Relaxed structures from a DFT study of SiH3N(CH3)2 adsorbed on Si-terminated CoSi2(111) precovered with 3.6 CO per nm²

They can include metastable forms and reference structures, such as a clean host or a free molecule. Learned potentials proposed many of the starting structures, and made any amorphous part.

A slab (C6Co36H9NO4Si73), relaxed in rev-vdW-DF2 with the first 54 atoms held:
129
Lattice="11.3475 0 0 -5.6737 9.8272 0 0 0 27.5" pbc="T T F"
Si 0 2.184 6
Si 3.783 2.184 6
Si 7.565 2.184 6
Si -1.891 5.46 6
Si 1.891 5.46 6
Si 5.674 5.46 6
Si -3.782 8.735 6
Si 0 8.735 6
Si 3.783 8.735 6
Co 1.891 1.092 6.772
Co 5.674 1.092 6.772
Co 9.456 1.092 6.772
Co 0 4.368 6.772
Co 3.783 4.368 6.772
Co 7.565 4.368 6.772
Co -1.891 7.643 6.772
Co 1.891 7.643 6.772
Co 5.674 7.643 6.772
Si 0 0 7.544
Si 3.783 0 7.544
Si 7.565 0 7.544
Si -1.891 3.276 7.544
Si 1.891 3.276 7.544
Si 5.674 3.276 7.544
Si -3.783 6.552 7.544
Si 0 6.552 7.544
Si 3.783 6.552 7.544
Si 1.891 1.092 9.088
Si 5.674 1.092 9.088
Si 9.456 1.092 9.088
Si 0 4.368 9.088
Si 3.783 4.368 9.088
Si 7.565 4.368 9.088
Si -1.891 7.643 9.088
Si 1.891 7.643 9.088
Si 5.674 7.643 9.088
Co 0 0 9.861
Co 3.783 0 9.861
Co 7.565 0 9.861
Co -1.891 3.276 9.861
Co 1.891 3.276 9.861
Co 5.674 3.276 9.861
Co -3.783 6.552 9.861
Co 0 6.552 9.861
Co 3.783 6.552 9.861
Si 0 2.184 10.633
Si 3.783 2.184 10.633
Si 7.565 2.184 10.633
Si -1.891 5.46 10.633
Si 1.891 5.46 10.633
Si 5.674 5.46 10.633
Si -3.782 8.735 10.633
Si 0 8.735 10.633
Si 3.783 8.735 10.633
Si 9.446 3.279 12.146
Si 7.555 0.021 12.16
Si 11.318 0.017 12.177
Si 1.862 3.293 12.178
Si 5.674 3.272 12.166
Si -3.779 6.554 12.166
Si -0.024 6.551 12.16
Si 3.767 6.562 12.188
Si -1.887 9.825 12.173
Co 3.771 2.188 12.911
Co 5.683 5.456 12.94
Co -3.792 8.744 12.912
Co -0.033 2.202 13.002
Co 7.568 2.198 12.999
Co -1.903 5.446 12.995
Co 1.856 5.48 12.999
Co 0.008 8.732 12.955
Co 3.749 8.756 13
Si 1.886 1.096 13.684
Si 5.651 1.095 13.692
Si 9.437 1.104 13.742
Si -0.019 4.377 13.74
Si 3.773 4.372 13.68
Si 7.552 4.374 13.709
Si -1.905 7.66 13.685
Si 5.667 7.65 13.684
Si 1.871 7.657 13.758
Si 3.756 2.157 15.181
Si 5.697 5.445 15.216
Si -3.769 8.775 15.184
Si -0.037 8.754 15.234
Si 0 2.183 15.28
Si 7.512 2.208 15.266
Si -1.934 5.484 15.263
Si 1.858 5.482 15.289
Si 3.752 8.755 15.291
Co 1.875 1.106 16.018
Co 5.631 1.093 16.028
Co 3.766 4.383 15.983
Co -1.913 7.665 16.011
Co 5.656 7.653 15.992
Co 9.43 1.101 16.381
Co -0.021 4.383 16.382
Co 7.545 4.374 16.361
Co 1.885 7.65 16.363
Si 7.44 0.055 16.645
Si 1.984 3.233 16.641
Si 5.543 3.234 16.648
Si 9.435 3.287 16.572
Si 3.881 6.495 16.648
Si -3.813 6.673 16.627
Si -0.11 6.632 16.652
Si -5.584 9.773 16.653
Si 3.732 0.012 16.835
C 9.492 1.047 18.12
C 0.064 4.37 18.12
C 7.479 4.421 18.098
C 2.037 7.582 18.097
H -4.026 9.065 18.919
N -2.012 9.769 18.92
H 4.11 2.598 18.973
H -0.457 8.338 18.965
H -2.774 7.794 19.088
H 5.763 0.205 19.179
O 9.52 1.027 19.285
O 0.104 4.364 19.285
O 7.454 4.445 19.264
O 2.11 7.554 19.262
C -3.061 8.812 19.383
C -0.692 9.303 19.436
H 1.812 1.797 19.544
Si 3.273 1.576 19.65
H -3.155 8.856 20.481
H -0.735 9.168 20.527
H 3.668 1.423 21.08

A slab (C6Co36H9NO4Si73), relaxed in rev-vdW-DF2 with the first 54 atoms held:
129
Lattice="11.3475 0 0 -5.6737 9.8272 0 0 0 27.5" pbc="T T F"
Si 0 2.184 6
Si 3.783 2.184 6
Si 7.565 2.184 6
Si -1.891 5.46 6
Si 1.891 5.46 6
Si 5.674 5.46 6
Si -3.782 8.735 6
Si 0 8.735 6
Si 3.783 8.735 6
Co 1.891 1.092 6.772
Co 5.674 1.092 6.772
Co 9.456 1.092 6.772
Co 0 4.368 6.772
Co 3.783 4.368 6.772
Co 7.565 4.368 6.772
Co -1.891 7.643 6.772
Co 1.891 7.643 6.772
Co 5.674 7.643 6.772
Si 0 0 7.544
Si 3.783 0 7.544
Si 7.565 0 7.544
Si -1.891 3.276 7.544
Si 1.891 3.276 7.544
Si 5.674 3.276 7.544
Si -3.783 6.552 7.544
Si 0 6.552 7.544
Si 3.783 6.552 7.544
Si 1.891 1.092 9.088
Si 5.674 1.092 9.088
Si 9.456 1.092 9.088
Si 0 4.368 9.088
Si 3.783 4.368 9.088
Si 7.565 4.368 9.088
Si -1.891 7.643 9.088
Si 1.891 7.643 9.088
Si 5.674 7.643 9.088
Co 0 0 9.861
Co 3.783 0 9.861
Co 7.565 0 9.861
Co -1.891 3.276 9.861
Co 1.891 3.276 9.861
Co 5.674 3.276 9.861
Co -3.783 6.552 9.861
Co 0 6.552 9.861
Co 3.783 6.552 9.861
Si 0 2.184 10.633
Si 3.783 2.184 10.633
Si 7.565 2.184 10.633
Si -1.891 5.46 10.633
Si 1.891 5.46 10.633
Si 5.674 5.46 10.633
Si -3.782 8.735 10.633
Si 0 8.735 10.633
Si 3.783 8.735 10.633
Si -0.009 6.563 12.149
Si 11.32 0.015 12.174
Si 1.865 3.289 12.177
Si 5.678 3.29 12.182
Si 9.447 3.282 12.15
Si -3.78 6.555 12.168
Si 3.754 6.574 12.175
Si -1.902 9.813 12.185
Si 1.899 9.823 12.162
Co 3.772 2.185 12.909
Co -1.882 5.46 12.949
Co 5.664 5.491 12.941
Co -0.033 2.203 13
Co 7.576 2.18 12.951
Co 1.856 5.481 12.991
Co -3.812 8.731 12.956
Co 0.009 8.729 12.956
Co 3.772 8.744 13.056
Si 1.883 1.097 13.686
Si 5.662 1.097 13.676
Si 9.439 1.108 13.747
Si -0.021 4.38 13.723
Si 3.772 4.371 13.667
Si 7.556 4.376 13.678
Si 5.667 7.65 13.746
Si -1.902 7.656 13.695
Si 1.869 7.654 13.755
Si 3.784 2.165 15.189
Si 7.548 2.195 15.222
Si -1.888 5.469 15.212
Si 5.677 5.483 15.217
Si -3.793 8.733 15.248
Si -0.03 8.755 15.236
Si -0.04 2.232 15.283
Si 1.823 5.47 15.27
Si 3.759 8.754 15.337
Co 1.875 1.107 15.996
Co 5.651 1.101 15.997
Co 3.761 4.374 15.966
Co 7.546 4.386 16.001
Co -1.913 7.672 16.023
Co 9.441 1.109 16.391
Co -0.017 4.38 16.378
Co 1.88 7.648 16.377
Co 5.643 7.651 16.357
Si 0.087 0.061 16.639
Si 1.977 3.232 16.615
Si 5.647 3.285 16.602
Si 3.768 6.431 16.62
Si -3.714 6.517 16.646
Si 7.442 0.073 16.655
Si 9.341 3.351 16.664
Si -0.12 6.621 16.661
Si 3.759 0.046 16.814
C 9.466 1.073 18.131
C 0.075 4.334 18.114
C 1.99 7.611 18.113
C 5.563 7.568 18.092
N 3.732 0.056 18.904
H -2.996 8.046 19.004
H -0.6 8.25 18.979
H -4.029 9.514 19.008
H 5.853 0.035 19.092
H 4.627 2.592 19.069
O 9.482 1.047 19.297
O 0.123 4.313 19.28
O 5.507 7.521 19.258
O 2.056 7.594 19.278
H 2.191 2.203 19.418
C -3.097 9.072 19.384
C -0.684 9.259 19.408
Si 3.573 1.722 19.645
H -3.119 9.049 20.486
H -0.706 9.183 20.505
H 3.81 1.484 21.098

A slab (C6Co36H9NO4Si73), relaxed in rev-vdW-DF2 with the first 54 atoms held:
129
Lattice="11.3475 0 0 -5.6737 9.8272 0 0 0 27.5" pbc="T T F"
Si 0 2.184 6
Si 3.783 2.184 6
Si 7.565 2.184 6
Si -1.891 5.46 6
Si 1.891 5.46 6
Si 5.674 5.46 6
Si -3.782 8.735 6
Si 0 8.735 6
Si 3.783 8.735 6
Co 1.891 1.092 6.772
Co 5.674 1.092 6.772
Co 9.456 1.092 6.772
Co 0 4.368 6.772
Co 3.783 4.368 6.772
Co 7.565 4.368 6.772
Co -1.891 7.643 6.772
Co 1.891 7.643 6.772
Co 5.674 7.643 6.772
Si 0 0 7.544
Si 3.783 0 7.544
Si 7.565 0 7.544
Si -1.891 3.276 7.544
Si 1.891 3.276 7.544
Si 5.674 3.276 7.544
Si -3.783 6.552 7.544
Si 0 6.552 7.544
Si 3.783 6.552 7.544
Si 1.891 1.092 9.088
Si 5.674 1.092 9.088
Si 9.456 1.092 9.088
Si 0 4.368 9.088
Si 3.783 4.368 9.088
Si 7.565 4.368 9.088
Si -1.891 7.643 9.088
Si 1.891 7.643 9.088
Si 5.674 7.643 9.088
Co 0 0 9.861
Co 3.783 0 9.861
Co 7.565 0 9.861
Co -1.891 3.276 9.861
Co 1.891 3.276 9.861
Co 5.674 3.276 9.861
Co -3.783 6.552 9.861
Co 0 6.552 9.861
Co 3.783 6.552 9.861
Si 0 2.184 10.633
Si 3.783 2.184 10.633
Si 7.565 2.184 10.633
Si -1.891 5.46 10.633
Si 1.891 5.46 10.633
Si 5.674 5.46 10.633
Si -3.782 8.735 10.633
Si 0 8.735 10.633
Si 3.783 8.735 10.633
Si 3.774 6.559 12.146
Si 3.766 0.009 12.188
Si 7.568 0.002 12.166
Si -1.887 3.273 12.173
Si 1.879 3.297 12.16
Si 5.644 3.292 12.178
Si -0.001 6.547 12.166
Si 7.536 6.569 12.177
Si 5.65 9.825 12.16
Co 7.555 2.191 12.911
Co -1.904 5.463 12.912
Co 0.007 8.729 12.94
Co 0.007 2.178 12.955
Co 3.746 2.204 12.999
Co 1.897 5.476 12.995
Co 5.642 5.479 13.003
Co 3.771 8.726 12.999
Co -3.817 8.754 13
Si 5.665 1.098 13.679
Si 9.442 1.11 13.693
Si -0.021 4.372 13.685
Si 3.764 4.379 13.74
Si 7.559 4.37 13.685
Si -1.901 7.646 13.684
Si 1.879 7.651 13.709
Si 5.653 7.654 13.742
Si 1.869 1.103 13.758
Si -0.035 2.207 15.234
Si 7.575 2.22 15.181
Si -1.919 5.428 15.184
Si 0.025 8.723 15.216
Si 3.746 2.202 15.289
Si 1.849 5.484 15.263
Si 5.675 5.46 15.28
Si -3.815 8.751 15.291
Si 3.734 8.77 15.267
Co 5.652 1.098 15.982
Co 9.433 1.129 16.029
Co -0.029 4.376 16.011
Co 7.545 4.375 16.019
Co -1.908 7.653 15.991
Co 1.882 1.093 16.363
Co 3.759 4.378 16.382
Co 1.876 7.658 16.361
Co 5.653 7.661 16.382
Si 7.536 0.135 16.65
Si 11.237 0.08 16.645
Si 5.756 3.217 16.639
Si -0.12 6.517 16.625
Si 3.762 6.564 16.572
Si -1.793 9.77 16.648
Si 1.766 3.33 16.653
Si -3.69 6.501 16.654
Si 9.422 3.314 16.836
C 2.016 0.995 18.097
C 3.814 4.309 18.12
C 5.731 7.636 18.121
C 1.798 7.692 18.099
N -1.899 3.414 18.922
H -2.25 5.518 18.909
H 7.341 1.736 18.973
H 0.108 2.753 18.978
H -0.535 5.032 19.094
H 10.241 1.45 19.175
O 2.075 0.943 19.262
O 3.84 4.276 19.285
O 5.763 7.623 19.286
O 1.762 7.702 19.264
C -0.853 2.485 19.441
C -1.569 4.796 19.382
H 6.928 4.136 19.54
Si 7.828 2.965 19.648
H -0.764 2.581 20.533
H -1.662 4.862 20.479
H 8.151 2.696 21.08

A slab (C6Co36H9NO4Si73), relaxed in rev-vdW-DF2 with the first 54 atoms held:
129
Lattice="11.3475 0 0 -5.6737 9.8272 0 0 0 27.5" pbc="T T F"
Si 0 2.184 6
Si 3.783 2.184 6
Si 7.565 2.184 6
Si -1.891 5.46 6
Si 1.891 5.46 6
Si 5.674 5.46 6
Si -3.782 8.735 6
Si 0 8.735 6
Si 3.783 8.735 6
Co 1.891 1.092 6.772
Co 5.674 1.092 6.772
Co 9.456 1.092 6.772
Co 0 4.368 6.772
Co 3.783 4.368 6.772
Co 7.565 4.368 6.772
Co -1.891 7.643 6.772
Co 1.891 7.643 6.772
Co 5.674 7.643 6.772
Si 0 0 7.544
Si 3.783 0 7.544
Si 7.565 0 7.544
Si -1.891 3.276 7.544
Si 1.891 3.276 7.544
Si 5.674 3.276 7.544
Si -3.783 6.552 7.544
Si 0 6.552 7.544
Si 3.783 6.552 7.544
Si 1.891 1.092 9.088
Si 5.674 1.092 9.088
Si 9.456 1.092 9.088
Si 0 4.368 9.088
Si 3.783 4.368 9.088
Si 7.565 4.368 9.088
Si -1.891 7.643 9.088
Si 1.891 7.643 9.088
Si 5.674 7.643 9.088
Co 0 0 9.861
Co 3.783 0 9.861
Co 7.565 0 9.861
Co -1.891 3.276 9.861
Co 1.891 3.276 9.861
Co 5.674 3.276 9.861
Co -3.783 6.552 9.861
Co 0 6.552 9.861
Co 3.783 6.552 9.861
Si 0 2.184 10.633
Si 3.783 2.184 10.633
Si 7.565 2.184 10.633
Si -1.891 5.46 10.633
Si 1.891 5.46 10.633
Si 5.674 5.46 10.633
Si -3.782 8.735 10.633
Si 0 8.735 10.633
Si 3.783 8.735 10.633
Si 7.545 0.001 12.144
Si 3.795 0.016 12.181
Si 1.884 3.288 12.189
Si 5.67 3.27 12.162
Si 9.438 3.275 12.167
Si 0.015 6.571 12.182
Si 3.764 6.574 12.159
Si 7.547 6.551 12.172
Si 5.652 9.822 12.166
Co -0.023 2.177 12.947
Co -1.888 5.47 12.912
Co 5.64 5.456 12.933
Co -3.785 8.742 12.912
Co 3.792 2.202 13.001
Co 7.552 2.164 12.978
Co 1.904 5.485 13.014
Co 0.013 8.752 13.018
Co 3.745 8.751 12.993
Si 1.88 1.093 13.695
Si 5.664 1.094 13.75
Si 9.443 1.101 13.706
Si -0.012 4.375 13.694
Si 7.559 4.382 13.653
Si -1.901 7.647 13.697
Si 5.667 7.653 13.666
Si 3.771 4.378 13.753
Si 1.876 7.653 13.76
Si -0.062 2.152 15.228
Si 7.554 2.197 15.238
Si -1.905 5.501 15.192
Si 5.657 5.474 15.193
Si -3.799 8.716 15.178
Si 3.759 2.193 15.289
Si 1.85 5.484 15.321
Si -0.05 8.708 15.313
Si 3.772 8.771 15.255
Co 1.86 1.089 16.013
Co -0.032 4.359 16.001
Co 7.54 4.379 15.956
Co -1.913 7.639 16.035
Co 5.635 7.649 15.986
Co 9.41 1.088 16.349
Co 5.637 1.121 16.366
Co 3.75 4.371 16.354
Co 1.836 7.631 16.449
Si 7.514 0.007 16.577
Si 1.758 3.219 16.646
Si -1.923 3.383 16.583
Si 5.747 3.372 16.624
Si 3.849 6.591 16.614
Si 7.534 6.563 16.613
Si -5.598 9.772 16.675
Si -2.026 9.759 16.683
Si -0.177 6.438 16.937
C 9.49 1.213 18.084
C 5.519 1.335 18.091
C 3.721 4.33 18.093
C 2.287 7.849 18.108
H -2.549 5.732 18.769
H -1.491 4.306 19.011
N -0.472 6.171 19.028
H 0.83 4.507 19.09
H 0.086 8.796 19.148
O 9.525 1.31 19.246
O 5.444 1.489 19.246
O 2.624 8.048 19.214
O 3.713 4.322 19.26
C -1.681 5.345 19.317
C 0.685 5.448 19.641
H 1.599 6.042 19.598
H -2.22 8.095 19.669
Si -0.773 7.801 19.805
H -1.892 5.355 20.4
H 0.462 5.218 20.694
H -0.402 7.609 21.236

A slab (C4Co36O4Si72), relaxed in rev-vdW-DF2 with the first 54 atoms held:
116
Lattice="11.3475 0 0 -5.6737 9.8272 0 0 0 27.5" pbc="T T F"
Si 0 2.184 6
Si 3.783 2.184 6
Si 7.565 2.184 6
Si -1.891 5.46 6
Si 1.891 5.46 6
Si 5.674 5.46 6
Si -3.782 8.735 6
Si 0 8.735 6
Si 3.783 8.735 6
Co 1.891 1.092 6.772
Co 5.674 1.092 6.772
Co 9.456 1.092 6.772
Co 0 4.368 6.772
Co 3.783 4.368 6.772
Co 7.565 4.368 6.772
Co -1.891 7.643 6.772
Co 1.891 7.643 6.772
Co 5.674 7.643 6.772
Si 0 0 7.544
Si 3.783 0 7.544
Si 7.565 0 7.544
Si -1.891 3.276 7.544
Si 1.891 3.276 7.544
Si 5.674 3.276 7.544
Si -3.783 6.552 7.544
Si 0 6.552 7.544
Si 3.783 6.552 7.544
Si 1.891 1.092 9.088
Si 5.674 1.092 9.088
Si 9.456 1.092 9.088
Si 0 4.368 9.088
Si 3.783 4.368 9.088
Si 7.565 4.368 9.088
Si -1.891 7.643 9.088
Si 1.891 7.643 9.088
Si 5.674 7.643 9.088
Co 0 0 9.861
Co 3.783 0 9.861
Co 7.565 0 9.861
Co -1.891 3.276 9.861
Co 1.891 3.276 9.861
Co 5.674 3.276 9.861
Co -3.783 6.552 9.861
Co 0 6.552 9.861
Co 3.783 6.552 9.861
Si 0 2.184 10.633
Si 3.783 2.184 10.633
Si 7.565 2.184 10.633
Si -1.891 5.46 10.633
Si 1.891 5.46 10.633
Si 5.674 5.46 10.633
Si -3.782 8.735 10.633
Si 0 8.735 10.633
Si 3.783 8.735 10.633
Si 11.314 0.015 12.174
Si 1.863 3.292 12.178
Si 5.677 3.292 12.183
Si 9.445 3.279 12.151
Si -3.784 6.552 12.167
Si -0.009 6.56 12.151
Si 3.753 6.572 12.174
Si -1.904 9.815 12.183
Si 1.9 9.822 12.163
Co 3.77 2.191 12.907
Co -1.884 5.455 12.944
Co 5.661 5.491 12.948
Co -3.817 8.73 12.948
Co -0.035 2.203 12.999
Co 7.575 2.179 12.951
Co 1.857 5.48 12.999
Co 0.009 8.729 12.951
Co 3.77 8.742 13.062
Si 1.88 1.099 13.681
Si 5.662 1.099 13.673
Si -0.021 4.38 13.73
Si 3.771 4.374 13.681
Si 7.552 4.375 13.681
Si 5.664 7.649 13.747
Si -1.905 7.65 13.681
Si 9.438 1.107 13.754
Si 1.869 7.652 13.753
Si 3.783 2.183 15.178
Si 7.544 2.197 15.223
Si -1.891 5.459 15.207
Si 5.674 5.483 15.231
Si -3.804 8.723 15.231
Si -0.023 8.746 15.223
Si -0.039 2.236 15.284
Si 1.826 5.466 15.284
Si 3.756 8.75 15.348
Co 1.872 1.105 15.99
Co 5.652 1.104 15.996
Co 3.761 4.377 15.99
Co 7.543 4.383 16.003
Co -1.916 7.654 16.003
Co 9.438 1.106 16.393
Co -0.018 4.378 16.376
Co 1.869 7.651 16.392
Co 5.65 7.656 16.37
Si 3.761 0.022 16.638
Si 0.085 0.063 16.639
Si 5.643 3.282 16.638
Si 3.769 6.446 16.638
Si 7.44 0.072 16.664
Si 1.982 3.223 16.654
Si 9.338 3.349 16.663
Si -3.713 6.511 16.659
Si -0.123 6.616 16.663
C 9.461 1.076 18.138
C 0.063 4.331 18.119
C 1.906 7.646 18.138
C 5.653 7.646 18.116
O 9.476 1.055 19.3
O 0.099 4.31 19.281
O 1.931 7.644 19.299
O 5.644 7.646 19.278
